[DFT (PBEsol)] tetragonal Ca2Sn2AsP in P4mm: enthalpy of formation = -0.8 eV/atom
[DFT (PBEsol)] (10-10)-oriented trigonal LaAg3Sb2 surface in P-3m1, thickness t = 12.0 Å: surface energy σ = 0.9 J m-2
[MACE-MPA-0 (machine-learned potential)] (11-20)-oriented trigonal CeTi2O6 surface in P-31m, thickness t = 7.6 Å: surface energy σ = 0.9 J m-2
[MACE-MPA-0 (machine-learned potential)] tetragonal Mg3ScNi4 in P4/mmm: elastic tensor component C44 = 54.19 GPa, VRH Poisson's ratio = 0.305, longitudinal sound speed in the polycrystalline material = 5.277 km s⁻¹, transverse wave speed c_T in a polycrystalline solid = 2.793 km s⁻¹, Debye temperature from elastic constants = 380.2 K
[rVV10] SrLa4Pt4, film, in (100) orientation,, ≈10-Å-thick layer with the outermost La substituted by Y, indices in the ordered crystal's lattice basis: near-Fermi-level density of states (DOS, window half-width ≈ 0.2 eV) = 0.675 states/eV per atom
[r2SCAN meta-GGA] rhombohedral Ti2Pt3Zn2 in R-3m, aluminum substitutional on zinc (AlZn), substituted fraction x = 1/8: lattice parameter along the a axis = 4.422 Å, c = 20.02 Å, average of the 11 shortest interatomic distances from the doping site = 2.832 Å, relative change in volume per atom = 0.231 %
[DFT-LDA] AuGaTe2 in P1, neutral Au vacancy (site 1 of 2), 32-atom cell, from the pure elements (remark: doubtful: it includes the strain energy of another functional's geometry): energy of formation = 0.5 eV
[WC] tetragonal CaAuAl in P4/nmm: near-Fermi-level density of states (DOS, window half-width ≈ 0.2 eV) = 0.516 states/eV per atom
[HSE06 hybrid DFT] cubic V2Si2O7 in Fd-3m, sulfur substitutional on oxygen (S(O)) (next to 4 V), substituted fraction x = 1/28: ΔE_sub = 5.7 eV
[DFT (PBEsol)] (100)-oriented tetragonal SrCrNiP2 surface in I-4m2, thickness t = 11.4 Å: average nearest-neighbor distance = 2.392 Å, z_max − z_min of the slab's atomic positions = 9.651 Å, min. internuclear distance = 2.139 Å
[r2SCAN meta-GGA] (100)-oriented tetragonal LaIrGe2Si surface in I4mm, thickness t = 6.6 Å: surface energy σ = 1.1 J m-2
[rSCAN] triclinic MgZn4CdHg4Se4Te6 in P1: calculated E_gap = 0.7 eV
[DFT (PBEsol)] hexagonal La6ZnBi2 in P-62m: elastic tensor component C33 = 60.63 GPa, elastic tensor component C44 = 24.94 GPa, VRH Poisson's ratio = 0.340, longitudinal sound speed in the polycrystalline material = 3.051 km s⁻¹, transverse wave speed c_T in a polycrystalline solid = 1.504 km s⁻¹, Debye temperature from elastic constants = 159.3 K
[HISS] antiperovskite MgCo3C in Pm-3m, In substituting for Mg, 12.5% In (remark: doubtful: the cell isn't fully relaxed): near-Fermi-level density of states (DOS, window half-width ≈ 0.4 eV) = 0.214 states/eV per atom, spin polarisation of the electronic states near the Fermi level = -63.35 %, M_tot per cell = 43.04 μB, largest local spin magnetic moment μ_spin = 1.873 μB
[HSE06 hybrid DFT] (010)-oriented orthorhombic BaMg2S3 surface in Immm, thickness t = 5.2 Å: IP = 6.0 eV
[r2SCAN meta-GGA] (100)-oriented monoclinic BaSrCrO4 surface in P2_1/m, thickness t = 11.1 Å: magnetic moment = 0.3 μB per atom
[DFT-LDA] monoclinic Pd2SnTe3Se3 in Cm: near-Fermi-level density of states (DOS, window half-width ≈ 0.4 eV) = 0.466 states/eV per atom
[r2SCAN meta-GGA] monoclinic HgN2 in C2/m: harmonic average of the effective mass of holes over crystal directions = 0.534 m0
[r2SCAN meta-GGA] monoclinic Ga2Al5PAs6 in Cm: calculated widest band gap in the vicinity of the Fermi level = 1.744 eV, calculated electronic gap between occupied and empty levels = 1.744 eV
[DFT-LDA] cubic TiNbVIr in F-43m (remark: doubtful: it includes the strain energy of another functional's geometry): enthalpy of formation = -0.5 eV/atom
[r2SCAN meta-GGA] Co3Zn in P-6m2, (11-20) surface, 7.5 Å film: work function Φ = 4.4 eV
[HSE06 hybrid DFT] monoclinic InGa2AlAs4 in C2/m, neutral indium-site vacancy (VIn), 32-atom supercell: near-Fermi-level density of states (DOS, window half-width ≈ 0.4 eV) = 0.332 states/eV per atom
[HSE06 hybrid DFT] trigonal Hf6PdAs2 in P31m, yttrium substitutional on hafnium (YHf) (4-fold site), substituted fraction x = 1/18: near-Fermi-level density of states (DOS, window half-width ≈ 0.4 eV) = 0.438 states/eV per atom
[TM] orthorhombic LaAuCu2 in Cmcm: near-Fermi-level density of states (DOS, window half-width ≈ 0.4 eV) = 0.546 states/eV per atom
[r2SCAN meta-GGA] monoclinic Ge2Si3C3 in Pm, aluminum substitutional on carbon (AlC) (site 1 of 3), substituted fraction x = 1/12: lattice parameter along the a axis = 4.877 Å, b = 3.266 Å, c = 6.898 Å, mean dopant–nearest-neighbour distance = 1.943 Å, relative change in volume per atom = 5.449 %
[DFT (PBEsol)] (10-10)-oriented rhombohedral YZrN2 surface in R-3m, thickness t = 9.5 Å: near-Fermi-level density of states (DOS, window half-width ≈ 0.2 eV) = 0.443 states/eV per atom
[SevenNet-l3i5 (machine-learned potential)] tetragonal AgCu in P4/mmm: elastic tensor component C44 = 43.27 GPa, VRH Poisson's ratio = 0.385, longitudinal sound speed in the polycrystalline material = 3.861 km s⁻¹, transverse wave speed c_T in a polycrystalline solid = 1.668 km s⁻¹, Debye temperature from elastic constants = 227.8 K
[HISS] triclinic GaPO2S2 in P1, antimony substitutional on phosphorus (SbP), substituted fraction x = 1/6: calculated widest band gap in the vicinity of the Fermi level = 4.029 eV, calculated electronic gap between occupied and empty levels = 4.029 eV
[HSE06 hybrid DFT] zinc-blende InP in F-43m, Y substituting for In, 1 in 16: calculated widest band gap in the vicinity of the Fermi level = 1.559 eV, calculated electronic gap between occupied and empty levels = 1.559 eV; vs expt.: undoped InP (zincblende, F-43m): band gap 1.34 eV (300 K)
[PBEsol+SOC] (100)-oriented tetragonal MnPdP surface in P4/nmm, thickness t = 3.6 Å: work function Φ = 4.3 eV
[r2SCAN+SOC] (100)-oriented tetragonal Hf2NiZnN surface in P4/nmm, thickness t = 11.9 Å (remark: doubtful: it includes the strain energy of another functional's geometry): surface energy σ = 1.7 J m-2
[r2SCAN meta-GGA] monoclinic NaBaScSi2O7 in P2_1/m, neutral oxygen-site vacancy (VO) (site 4 of 5), supercell size: 24 atoms, reference: pure elements: energy of formation = 6.2 eV